Calculated properties

With DFT (r2SCAN), we obtain for ScIr in contact with Ge(110) an interfacial energy per unit area (γ_int) of 0.66 J/m².